AlGaMgTe₃Se (P1, no. 1) by r2SCAN + spin-orbit coupling → σ/τ at zero doping and T = 900 K 0.00010 ×10¹⁸ per Ω m s